Simulation summary

DFT-r2SCAN predicts that the (010) facet of LaFe2Al8 (#55) (outermost layer Al, subsurface LaAl) has an outward relaxation of surface Al atoms relative to the slab center of -0.03 Å.
r2SCAN+rVV10 gives the (100) facet of LaPdSb2 (#129) (outermost layer LaPdSb2, subsurface LaPdSb2) an outward relaxation of surface La atoms relative to the slab center of -0.13 Å and an outward relaxation of surface Pd atoms relative to the slab center of -0.26 Å.
DFT-r2SCAN gives the (001) facet of infinite-layer SrCuO2 (#123) (outermost layer half a layer of CuO2, subsurface Sr) an outward relaxation of surface Cu atoms relative to the slab center of -0.03 Å and an outward relaxation of surface O atoms relative to the slab center of -0.33 Å.
DFT-r2SCAN gives the (001) facet of CaCo2P2 (#139) (outermost layer half a layer of Ca, subsurface P) an outward relaxation of surface Ca atoms relative to the slab center of -0.11 Å.
DFT-r2SCAN predicts that the (01-1) facet of α-YDS (#2) (outermost layer O, subsurface YO) has an outward relaxation of surface O atoms relative to the slab center of 0.01 Å.
DFT-r2SCAN predicts that the (001) surface of NbRh (P2/m) (ending in NbRh over NbRh) has an outward relaxation of surface Nb atoms relative to the slab center of -0.10 Å and an outward relaxation of surface Rh atoms relative to the slab center of -0.06 Å.
DFT-r2SCAN predicts that the (114) facet of NdBi2O4Cl (#123) (outermost layer BiO2, subsurface NdCl) has an outward relaxation of surface Bi atoms relative to the slab center of 0.01 Å and an outward relaxation of surface O atoms relative to the slab center of -0.10 Å.
DFT-r2SCAN predicts that the (001) facet of alpha-tungsten monoboride (outermost layer B, subsurface W) has an outward relaxation of surface B atoms relative to the slab center of -0.22 Å.
r2SCAN+rVV10 gives the (001) facet of La6Ir2Te3Se (#12) (outermost layer half a layer of Se, subsurface La) an outward relaxation of surface Se atoms relative to the slab center of -0.15 Å.
r2SCAN+rVV10 predicts that the (100) facet of C18H28Cl4N4O10S2Zn (#2) (outermost layer H, subsurface H (out of CH2), half a layer of H, C, CH (out of CH2) and H) has an outward relaxation of surface H atoms relative to the slab center of -0.02 Å.
DFT-r2SCAN gives the (110) surface of Cu2TiAl (Fm-3m) (ending in Cu2TiAl over Cu2TiAl) an outward relaxation of surface Cu atoms relative to the slab center of -0.04 Å, an outward relaxation of surface Ti atoms relative to the slab center of -0.01 Å and an outward relaxation of surface Al atoms relative to the slab center of 0.02 Å.
DFT-r2SCAN predicts that the (10-11) facet of magnesium hexafluorogermanate (#148) (outermost layer half a layer of Mg, subsurface F) has an outward relaxation of surface Mg atoms relative to the slab center of -1.59 Å.
DFT-r2SCAN gives the (110) facet of Sr5Ge2N6 (#15) (outermost layer N, subsurface Sr, GeN, Sr, N and Sr) an outward relaxation of surface N atoms relative to the slab center of -0.29 Å.
DFT-r2SCAN gives the (10-10) surface of YRhSn (P-62m) (ending in Y over Rh) an outward relaxation of surface Y atoms relative to the slab center of -0.21 Å.
DFT-r2SCAN gives the (100) facet of CuAu I (outermost layer half a layer of Cu, subsurface Au) an outward relaxation of surface Cu atoms relative to the slab center of -0.40 Å.
DFT-r2SCAN predicts that the (10-1) facet of barium monofluorophosphate (#14) (outermost layer OF, subsurface F) has an outward relaxation of surface O atoms relative to the slab center of -0.07 Å and an outward relaxation of surface F atoms relative to the slab center of 0.14 Å.